DFT-HSE06 gives tetragonal Sc3ZrCu2 in #123 (+2.4% biaxial strain in the (001) plane) a volume of 20.2 Å³/atom.

PET-OMat-S (machine-learned potential) predicts that monoclinic CuAgCdSnS2Te2 in #5 has a volume of 27.9 Å³/atom.